First-principles data

compound	space group	system	theory	result
monoclinic ordered GeSn₁.₅Si₀.₅N₄	Pm	-0.75% (100) biaxial strain	DFT (r2SCAN)	strain energy 1.519 meV atom⁻¹; mean in-plane normal stress in the tension-positive convention -2.054 GPa
cubic Ge₃P₄	I-43d	-	DFT-PBEsol	crystallographic density Dx 4.111 g cm⁻³; average nearest-neighbor distance 2.359 Å; unit-cell edge length a 8.205 Å; average distance from the P site to its 3 nearest neighbors 2.359 Å
tetragonal Si₂CGe	P-4m2	-2% (001) biaxial strain	PBE+D3(BJ)	density of states within about 0.2 eV of the Fermi energy 0.232 states/eV per atom; strain energy 7.497 meV atom⁻¹; mean in-plane normal stress in the tension-positive convention -3.512 GPa
GeSi2N4	Pm	-1.5% biaxial strain in the (100) plane	MACE-MPA-0 (machine-learned potential)	volume 11.0 A^3/atom